DFT results

When monoclinic Y4Pb7Ge (Cm) is calculated with PBEsol, the bulk modulus K is 61 GPa.
We ran EAM (force field) on orthorhombic Cu5Ag3 (Amm2) and found that its bulk modulus K is 113 GPa.
When half-Heusler TiIrSb is calculated with WC, the bulk modulus K is 171 GPa.
When LaYAuZn (P4mm) is calculated with N12, the bulk modulus K is 66 GPa.
We ran SevenNet-l3i5 (machine-learned potential) on rhombohedral CdAl4As4S (R3m) and found that its bulk modulus K is 62 GPa.
When orthorhombic LiCuZn2 (Immm) is calculated with PBEsol, the bulk modulus K is 89 GPa.
We ran LDA on cubic Cd3PbS4 (Pm-3m) and found that its bulk modulus K is 79 GPa.
When HgZn7S6Te2 (P3m1) is calculated with PET-OMat-S+D3(BJ) (machine-learned potential), the bulk modulus K is 62 GPa.